{"compound": "Cl interstitial in an Ru(0001)/amorphous Al2O3/Ru(0001) stack", "system": "N = 10.5×10¹³ cm⁻², 2.0 Å from the electrode's outermost plane at interface 1", "method": "HSE06", "remark": "one site in one model; run without spin", "number of Bader electrons that the electrode gains from the defect": -0.44, "Bader charge of the Cl atom [e]": -0.51}
{"compound": "Al at Hf's lattice site in an m-HfO2(001) stack between TiN(111) electrodes", "system": "in m-HfO2, 7.5 Å from the outermost atomic plane of the electrode at interface 2, coordinated by 7 O, 6.3×10¹³ cm⁻²", "method": "LAK", "remark": "one site in one model", "number of Bader electrons that the electrode gains from the defect": 0.10, "Bader charge of the Al atom [e]": 2.60}